First-principles data

InGaZnO₄ (amorphous, low density, 4.75 g/cm³), O atom (of a hydroxyl; neighbours Zn at 2.05 Å (which has 4 O), In at 2.10 Å (5 O), Zn at 2.10 Å (4 O); H at 1.042 Å; 1.04 Å from the defect) at interstitial H (charge +1; as a hydroxyl; nearest metals Zn at 2.5 Å, In at 2.6 Å, Ga at 2.6 Å, Zn at 2.6 Å and Zn at 2.8 Å), broadened by 1 eV, energy scale aligned to the experimental peak of ZnO by r2SCAN with half a core hole (remark: such values missed their lab check; a learned potential made the glass; includes a lasting rearrangement of the glass) => onset of the O K-edge absorption (where the cross-section reaches 0.25 Mb) 532.88 eV, centroid of the O K-edge absorption (over 528 to 548 eV) 540.25 eV, peak energy of the O K-edge absorption (1st of 3 peaks) 535.0 eV, peak energy of the O K-edge absorption (2nd of 3 peaks) 537.3 eV, peak energy of the O K-edge absorption (3rd of 3 peaks) 541.2 eV